First-principles data

BaPd4Sn12 (#204) by r2SCAN → lightness (L*) 85, color coordinate a* -3, b* value 1, C*ab 3
Ba2CuNpS5 (#36) by r2SCAN+rVV10 → minimum Cu–S interatomic distance 2.25 Å, minimum Np–S interatomic distance 2.56 Å, minimum Ba–S interatomic distance 3.02 Å
Sr2SI2 (#166) by r2SCAN+rVV10 shifted to the HSE06 gap → direct absorption onset at α = 1 μm⁻¹ 4.39 eV, calculated absorption onset energy minus bandgap 0.49 eV, direct absorption onset at α = 10 μm⁻¹ 4.49 eV, direct optical absorption coefficient α at λ = 589 nm 0.00 per μm, ideal solar cell efficiency for a 0.5 μm thick absorber with direct absorption only 0.0 %
NaCuScCl6 (#5) by r2SCAN+U → EFG tensor eigenvalue Vzz for Na -0.23 ×10²¹ V/m², asymmetry parameter of the electric field gradient at Na 0.99, abs(CQ) for Na 0.579 MHz, frequency of the uppermost Na NQR line 0.333 MHz, EFG tensor eigenvalue Vzz for Cu -17.9 ×10²¹ V/m², asymmetry parameter of the electric field gradient at Cu 0.00
Sc2CoPdC (#123) by r2SCAN → optical reflectivity R at 450 nm 43 %, optical reflectivity R at 550 nm 45 %, optical reflectivity R at 633 nm 45 %, optical reflectivity R at 650 nm 45 %
CoZrF6 (#166) by r2SCAN+U shifted to the HSE06 gap → no(589 nm) 1.47, refractive index at 589 nm for light polarized along c 1.46
Pd2AgAl8 (#12) by r2SCAN → width of the hyperbolic region 0.00 eV, average interband contribution to Im(ε) in the 800–2500 nm range 43
SrCuAs2 (I4/mmm) by r2SCAN → volume per atom 22 Å³ per atom
InIBr2 (#2) by r2SCAN+rVV10 → abs(CQ) for I 765 MHz, frequency of the uppermost I NQR line 224 MHz
W2O3(PO4)2 (#11) by r2SCAN shifted to the HSE06 gap → refractive index along the b axis at 589 nm 1.92, n(589 nm) at 20° from the a axis 1.99, refractive index at 589 nm at 23° to the c axis 2.01
Li4Mn3Sb(PO4)4 (#1) by r2SCAN+U → EFG tensor eigenvalue Vzz for Sb -57.9 ×10²¹ V/m², asymmetry parameter of the electric field gradient at Sb 0.51, abs(CQ) for Sb 761 MHz, frequency of the uppermost Sb NQR line 218 MHz
Ca3AgZn (P21/m) by r2SCAN → per-atom electron population of the occupied Ag(4d) states 9.9, EF-referenced center of mass of the occupied Ag 4d partial DOS -5.03 eV, per-atom electron population of the occupied Zn(3d) states 10, EF-referenced center of mass of the occupied Zn 3d partial DOS -7.41 eV
Ni7Ge4 (#44) by r2SCAN → free-carrier plasma energy without interband screening 4.07 eV, smallest eigenvalue of the unscreened plasma frequency tensor 3.39 eV, negative of the ratio of the real to the imaginary part of the permittivity at 633 nm 0.25, solar absorptivity of the opaque material 43 %, VLT (10 nm film) 35 %, average interband contribution to Im(ε) in the 800–2500 nm range 32
HfSe3 (#63) by r2SCAN+rVV10 shifted to the HSE06 gap → long-wavelength refractive index 3.07, optical permittivity ε_opt 9.45, index of refraction n for 589 nm light 3.73, static electronic birefringence 0.753, birefringence (λ = 589 nm) 1.286, direct absorption onset at α = 1 μm⁻¹ 1.67 eV
La4SbTe7 (P-4m2) by r2SCAN+rVV10 → lightness (L*) 60, color coordinate a* -1, b* value -9, C*ab 9
VRuRhZn (#216) by r2SCAN → G 109 GPa, tensile modulus 284 GPa, Poisson coefficient 0.31, crystal density 10 g/cm^3, modulus of hydrostatic compression 244 GPa, A^U 0.05
CaCo2(PO4)2 (P-1) by HSE06 → magnitude of the largest Co magnetic moment within atomic spheres 2.56 μB
LiFeWO4Cl (#11) by r2SCAN+U → electron m* (∥ b) 2.6 m₀, electron effective mass along [001] 2.9 m₀
Sr4Bi2S (#139) by r2SCAN+rVV10 → heat of formation -1.4 eV atom⁻¹
Hf2Ti3In3 (#71) by r2SCAN → Ti–Ti nearest-neighbor distance 2.99 Å, minimum Ti–In interatomic distance 3.01 Å, Hf–Hf nearest-neighbor distance 3.02 Å
ZrNbSe4 (#10) by r2SCAN+rVV10 → heat of formation -1.2 eV atom⁻¹
Ba2SnTeS5 (Cmc21) by r2SCAN+rVV10 → volume per atom 28 Å³ per atom
ScMo6S8 (#148) by r2SCAN → EFG tensor eigenvalue Vzz for Sc -7.18 ×10²¹ V/m², asymmetry parameter of the electric field gradient at Sc 0.00, abs(CQ) for Sc 38.2 MHz, frequency of the uppermost Sc NQR line 8.19 MHz, EFG tensor eigenvalue Vzz for Mo 4.05 ×10²¹ V/m², asymmetry parameter of the electric field gradient at Mo 0.40
EuC2 (I4/mmm) by r2SCAN → partial DOS of Eu 5d states at EF per eV and Eu atom 0.088, partial DOS of Eu 4f states at EF per eV and Eu atom 2.24, partial DOS of C 2p states at EF per eV and C atom 0.053